DFT results

## α-quartz SiO2 (space group P3221), Ge on Si's site next to interstitial H, charge 0, spin 1/2, about C1 symmetry, nucleus: O with 2 Si at 1.61 to 1.62 Å, 2.79 Å from the atom with the most spin
r2SCAN on HSE06 geometries results
remark: this charge is never the stable one
e²qQ/h for ¹⁷O: -5.23 MHz
Voronoi spin population of the atom: 0.084 electrons